Simulation summary

According to ωB97X-D3(BJ), the transition state of the gas-phase ligand exchange BCl2CH2CH3 + Zn(C2H5)2 → BCl(CH2CH3)2 + Zn(C2H5)Cl (singlet path) has a Zn-Cl distance (forming bond) of 2.74 Å and a Zn-Cl Mayer bond order (forming bond) of 0.15.